DFT results

Calculations on the band of the symmetric C-H stretch of CH3 bonded to O (one mode per cell) at the reacting site after the step O-HfCl3* + MeOH → O-HfCl2(OMe)* + HCl (earlier: HfCl4 binds at O-H and loses Cl as HCl) on hydroxylated (101) face of α-cristobalite SiO2 with 4.9 OH nm⁻² present as single silanols (lateral cell size 1.6 nm²) with rev-vdW-DF2 (remark: the product may have lower forms) yield an average length of the bonds undergoing the stretching vibration of 1.103 Å. Calculations on the band of the antisymmetric N-H stretch of hydrogen-bonded NH2 bonded to Si (one mode per cell) at the reacting site before the step N-H* + HfCl4 → N-HfCl3* + HCl on a-Si3N4 surface (4.3 NH2 nm⁻², 4.3 NH nm⁻²) (lateral cell size 1.2 nm²) with rev-vdW-DF2 (remark: one small patch, and a learned potential made the glass) yield an average length of the bonds undergoing the stretching vibration of 1.017 Å. Calculations on the band of the Si-O stretch of O bonded to Ga and Si (one mode per cell) at the reacting site after the step O-SiH2(NEt2)* + H2O → O-SiH2(OH)* + HNEt2 (earlier: SiH2(NEt2)2 binds at O-H and loses NEt2 as HNEt2) on amorphous InGaZnO4 surface with 6.9 OH groups per nm² (lateral cell size 1.2 nm²) with PBEsol (remark: one small patch, and a learned potential made the glass; the product may have lower forms) yield an average length of the bonds undergoing the stretching vibration of 1.632 Å. Calculations on the band of the symmetric C-H stretch of CH3 bonded to N (mixed with the symmetric C-H stretch of CH2 bonded to N and Ru; one mode per cell) at the reacting site after the step NMe2* → MeN=CH2* + H* (earlier: NMe2 is adsorbed alone) on adsorbate-free Ru(0001) (lateral cell size 1.0 nm²) with r2SCAN+rVV10 (remark: the product may have lower forms) yield an average length of the bonds undergoing the stretching vibration of 1.099 Å, a Cartesian harmonic force constant k coupling the two atoms along their bond of 28.1 eV/Å² and a relative contribution of the named vibration to the band of 75 %. Calculations on the band of the antisymmetric Mo-C stretch of C bonded to three Mo, O and W (the 3rd highest in wavenumber of 3 such; one mode per cell) at the reacting site after the step W(CO)6 → W(CO)5* + CO* on bare Mo(110) (1.1 nm² cell) with rev-vdW-DF2 (remark: the product may have lower forms) yield an average length of the bonds undergoing the stretching vibration of 2.215 Å. Calculations on the band of the C-H stretch of CH2 bonded to Al and C (the lower in wavenumber of 2 such; one mode per cell) at the reacting site after the step O-H* + AlEt3 → O-AlEt2* + C2H6 on hydroxylated monoclinic HfO2(-111), with 2.3 terminal OH and 2.3 bridging OH per nm² (1.3 nm² cell) with PBEsol (remark: the product may have lower forms) yield an average length of the bonds undergoing the stretching vibration of 1.116 Å. With rev-vdW-DF2, we obtain for the band of the antisymmetric C-H stretch of CH3 bonded to Si (4 modes per cell) at the reacting site after the step SiMe3(NMe2) → SiMe3* + NMe2* on bare MgO(100) (lateral cell size 1.4 nm²) (remark: the product may have lower forms) an average length of the bonds undergoing the stretching vibration of 1.103 Å. Calculations on the band of the Hf-O stretch of OH bonded to Hf and La (one mode per cell) at the reacting site after the step O-HfCl3* + H2O → O-HfCl2(OH)* + HCl (earlier: HfCl4 binds at O-H and loses Cl as HCl) on hydroxylated hexagonal La2O3(0001), with 10.0 OH per nm² (1.2 nm² cell) with rev-vdW-DF2 (remark: one of several forms of this termination; the product may have lower forms) yield an average length of the bonds undergoing the stretching vibration of 2.064 Å. Calculations on the band of the Hf-Cl stretch of Cl bonded to Hf (mixed with the motion of the slab's own bonds; the lower in wavenumber of 2 such; 2 modes per cell) at the reacting site before the step HfCl3* → HfCl2* + Cl* (earlier: HfCl4 dissociates at its bond to Cl) on p(2×2) buckled-dimer reconstruction of clean Si(100) (lateral cell size 1.2 nm²) with r2SCAN+rVV10 yield an average length of the bonds undergoing the stretching vibration of 2.358 Å and a Cartesian harmonic force constant k coupling the two atoms along their bond of 11.2 eV/Å². Calculations on the band of the symmetric C-H stretch of CH3 bonded to Si (3 modes per cell) at the reacting site after the step SiMe3(NMe2) → SiMe3* + NMe2* on p(2×2) buckled-dimer reconstruction of clean Ge(100) (lateral cell size 1.3 nm²) with PBEsol (remark: the product may have lower forms) yield an average length of the bonds undergoing the stretching vibration of 1.104 Å. With r2SCAN+rVV10, we obtain for the band of the C-H stretch of CH2 bonded to C and N (the higher in wavenumber of 2 such; 2 modes per cell) at the reacting site after the step Si-H* + Hf(NEtMe)4 → Si-Hf(NEtMe)3* + HNEtMe on Si0.5Ge0.5(100)-(2×1) at 1 ML H coverage (one H on each dimer atom) (lateral cell size 1.2 nm²) (remark: one random arrangement of the alloy; the product may have lower forms) an average length of the bonds undergoing the stretching vibration of 1.096 Å and a Cartesian harmonic force constant k coupling the two atoms along their bond of 28.8 eV/Å². With PBEsol, we obtain for the band of the symmetric C-H stretch of CH2 bonded to two C (2 modes per cell) at the reacting site after the step Ru(EtCp)2 → C14H17Ru* + H* (Ru(EtCp)2 dissociates at a C-H bond of an ethyl's CH3) on adsorbate-free Ir(111) (lateral cell size 1.0 nm²) (remark: the product may have lower forms) an average length of the bonds undergoing the stretching vibration of 1.109 Å. Calculations on the band of the antisymmetric Si-C stretch of CH3 bonded to Si (mixed with the rock of CH3 bonded to Si; 2 modes per cell) at the reacting site after the step O-H* + SiMe3(NMe2) → O-SiMe3* + HNMe2 on hydroxylated wurtzite ZnO(0001) slab carrying 5.6 bridging OH groups per square nanometer (lateral cell size 1.1 nm²) with rev-vdW-DF2 (remark: the slab has an unscreened polarization field; the product may have lower forms) yield an average length of the bonds undergoing the stretching vibration of 1.890 Å. With rev-vdW-DF2, we obtain for the band of the symmetric C-H stretch of CH3 bonded to Si (3 modes per cell) at the reacting site after the step N-H* + SiMe3(NMe2) → N-SiMe3* + HNMe2 on GaN(10-10) surface with each top-layer Ga capped by one NH2 and each top-layer N by one H (lateral cell size 1.0 nm²) (remark: the product may have lower forms) an average length of the bonds undergoing the stretching vibration of 1.103 Å. Calculations on the band of the antisymmetric C-H stretch of CH3 bonded to N (4 modes per cell) at the reacting site after the step SiMe3(NMe2) → SiMe3* + NMe2* on adsorbate-free Cu(110) (lateral cell size 1.1 nm²) with PBEsol (remark: the product may have lower forms) yield an average length of the bonds undergoing the stretching vibration of 1.110 Å. With r2SCAN+rVV10, we obtain for the band of the symmetric N-C stretch of CH3 bonded to N (3 modes per cell) at the reacting site after the step N-H* + Hf(NMe2)4 → N-Hf(NMe2)3* + HNMe2 on AlN(10-10), with one NH2 on each top Al and one H on each top N (0.9 nm² cell) (remark: the product may have lower forms) an average length of the bonds undergoing the stretching vibration of 1.448 Å.